Ge3MoSi3W2 in Cm by SevenNet-0 (machine-learned potential) → frequency of the lowest Γ-point optical mode (negative values denote imaginary frequencies) 68.01 cm⁻¹
rhombohedral aluminum carbide, +4.5% biaxial strain in (11-20), no Poisson relaxation by GGA-PBEsol → frequency of the lowest Γ-point optical mode (negative values denote imaginary frequencies) 166.3 cm⁻¹, mean clamped-ion dielectric constant 8.697, mean long-wavelength refractive index 2.949; vs measured: unstrained Al4C3 (hexagonal, R-3m): refractive index = 2.7 (at 589 nm)
Ni2OsSi in Fm-3m, lattice parameters set to MnNi2Si values by GGA-PBEsol → frequency of the lowest Γ-point optical mode (negative values denote imaginary frequencies) 193.1 cm⁻¹
Au5K in P6/mmm by DFT-LDA → frequency of the lowest Γ-point optical mode (negative values denote imaginary frequencies) 62.96 cm⁻¹
Na2NiO2 in Immm by GGA-PBEsol → frequency of the lowest Γ-point optical mode (negative values denote imaginary frequencies) 139.2 cm⁻¹
Cl3RbV in P63/mmc, +2.25% biaxial strain in (0001), no Poisson relaxation by MACE-MPA-0 (machine-learned potential) → frequency of the lowest Γ-point optical mode (negative values denote imaginary frequencies) 21.35 cm⁻¹
Ge3Sn in P3m1, +3% shear, axes [1-100] and [11-20] by GFN1-xTB (tight binding) → frequency of the lowest Γ-point optical mode (negative values denote imaginary frequencies) 28.80 cm⁻¹
MgGa2P2 in R-3m by GGA-PBE → frequency of the lowest Γ-point optical mode (negative values denote imaginary frequencies) 85.41 cm⁻¹
ZrSiC2 in R3m by GGA-PBEsol → frequency of the lowest Γ-point optical mode (negative values denote imaginary frequencies) 128.6 cm⁻¹
CsLi2Sb in Fm-3m by MACE-MPA-0 (machine-learned potential) → frequency of the lowest Γ-point optical mode (negative values denote imaginary frequencies) 77.93 cm⁻¹
HfZr3Si8 in Amm2 by PET-OMAD-S (machine-learned potential) → frequency of the lowest Γ-point optical mode (negative values denote imaginary frequencies) 136.0 cm⁻¹
ReC2 in P63/mmc by PET-OMAD-S (machine-learned potential) → frequency of the lowest Γ-point optical mode (negative values denote imaginary frequencies) -186.1 cm⁻¹
rock-salt lithium chloride, ε_biax = +1% in the (001) plane by PBE+D3(BJ) → frequency of the lowest Γ-point optical mode (negative values denote imaginary frequencies) 200.0 cm⁻¹
hcp hafnium in P63/mmc by GGA-PBE → frequency of the lowest Γ-point optical mode (negative values denote imaginary frequencies) 82.14 cm⁻¹
CeNaO2 in I41/amd by MACE-MPA-0 (machine-learned potential) → frequency of the lowest Γ-point optical mode (negative values denote imaginary frequencies) 36.60 cm⁻¹
Ti3Pd3GeSi2 in P-62m by PET-OMat-S (machine-learned potential) → frequency of the lowest Γ-point optical mode (negative values denote imaginary frequencies) 90.24 cm⁻¹
In2SSe, 2D sheet, ε_biax = -1% in plane by SevenNet-0 (machine-learned potential) → frequency of the lowest Γ-point optical mode (negative values denote imaginary frequencies) 26.57 cm⁻¹
Cu2Zn in I4/mmm, ε_biax = -1% in the (001) plane by PET-MAD-S 1.6 (machine-learned potential) → frequency of the lowest Γ-point optical mode (negative values denote imaginary frequencies) 193.8 cm⁻¹
AlLa2O6Y in P3m1 by GGA-PBEsol → frequency of the lowest Γ-point optical mode (negative values denote imaginary frequencies) -202.1 cm⁻¹, mean clamped-ion dielectric constant 4.897, mean long-wavelength refractive index 2.213, birefringence (n_e − n_o) -0.050
rock-salt indium monotelluride, ε_biax = -0.5% in the (001) plane by DFT-LDA → frequency of the lowest Γ-point optical mode (negative values denote imaginary frequencies) 87.86 cm⁻¹
Ag3Al2Cu3 in R-3m by EAM (force field) → frequency of the lowest Γ-point optical mode (negative values denote imaginary frequencies) 55.36 cm⁻¹
H6In2Li in P321 by PET-OMat-S (machine-learned potential) → frequency of the lowest Γ-point optical mode (negative values denote imaginary frequencies) -133.8 cm⁻¹
Li2SnTeO6 in R3 by MACE-MPA-0+D3(BJ) (machine-learned potential) → frequency of the lowest Γ-point optical mode (negative values denote imaginary frequencies) 180.9 cm⁻¹
CaGaGeH in P3m1, +2% biaxial strain in the (0001) plane, other dimensions held by GGA-PBE → frequency of the lowest Γ-point optical mode (negative values denote imaginary frequencies) 122.7 cm⁻¹
SeSnTeZn in P3m1 by SevenNet-l3i5 (machine-learned potential) → frequency of the lowest Γ-point optical mode (negative values denote imaginary frequencies) 20.15 cm⁻¹
Pb2OF5 in C2/m by GGA-PBE (remark: doubtful) → frequency of the lowest Γ-point optical mode (negative values denote imaginary frequencies) 27.86 cm⁻¹
MoSe4W in P-6m2, ε_biax = +4.5% in the (0001) plane by r²SCAN+rVV10 → frequency of the lowest Γ-point optical mode (negative values denote imaginary frequencies) 21.53 cm⁻¹
CdFe4GeMn2 in R-3m by MACE-MPA-0 (machine-learned potential) → frequency of the lowest Γ-point optical mode (negative values denote imaginary frequencies) 88.63 cm⁻¹
MgO6Sn5 in Cm by SevenNet-l3i5+D3(BJ) (machine-learned potential) → frequency of the lowest Γ-point optical mode (negative values denote imaginary frequencies) 47.24 cm⁻¹
MoS2Se2W in P-6m2, ε_biax = -1.5% in the (0001) plane by PET-OMat-S+D3(BJ) (machine-learned potential) → frequency of the lowest Γ-point optical mode (negative values denote imaginary frequencies) 27.51 cm⁻¹
H2MnO2, sheet, +1% biaxial strain in its plane by MACE-MPA-0 (machine-learned potential) → frequency of the lowest Γ-point optical mode (negative values denote imaginary frequencies) 232.2 cm⁻¹
AlB2-type hafnium diboride, uniaxial strain ∥ [0001]: +3%, transverse dimensions constant by PET-OMat-S (machine-learned potential) → frequency of the lowest Γ-point optical mode (negative values denote imaginary frequencies) 410.9 cm⁻¹